Task: estimate the an estimate of the branch point (r²SCAN+rVV10) result for BaSiS3 [No. 14].
Answer: branch-point energy relative to the valence band maximum 1.52 eV

Q: What does an estimate of the branch point (r²SCAN) give for In2CdGeN4 [No. 31]?
A: The branch-point energy relative to the valence band maximum is 1.57 eV.

Task: estimate the an estimate of the branch point (r²SCAN) result for Ga4CaO7 [No. 15].
Answer: branch-point energy relative to the valence band maximum 2.93 eV

Task: estimate the an estimate of the branch point (r²SCAN) result for β-Sr2SiO4 [P21/c].
Answer: branch-point energy relative to the valence band maximum 3.05 eV

Task: estimate the an estimate of the branch point (r²SCAN) result for spinel In2ZnO4.
Answer: branch-point energy relative to the valence band maximum 2.93 eV

Task: estimate the an estimate of the branch point (r²SCAN) result for In3TlSe4 [No. 97].
Answer: branch-point energy relative to the valence band maximum 0.20 eV

Task: estimate the an estimate of the branch point (r²SCAN) result for ordered BeSnAs0.5P1.5 [No. 5].
Answer: branch-point energy relative to the valence band maximum 0.12 eV

Q: What does an estimate of the branch point (r²SCAN) give for ordered BeGeSb0.5P1.5 [No. 5]?
A: The branch-point energy relative to the valence band maximum is -0.13 eV.

Q: What does an estimate of the branch point (r²SCAN) give for ordered In0.75Ga0.25N [No. 8]?
A: The branch-point energy relative to the valence band maximum is 1.35 eV.

Q: What does an estimate of the branch point (r²SCAN) give for Cd3Te2S [No. 9]?
A: The branch-point energy relative to the valence band maximum is 0.99 eV.

Q: What does an estimate of the branch point (r²SCAN) give for CdGeN2 [No. 33]?
A: The branch-point energy relative to the valence band maximum is 1.83 eV.

Task: estimate the an estimate of the branch point (r²SCAN) result for AlN.
Answer: branch-point energy relative to the valence band maximum 2.76 eV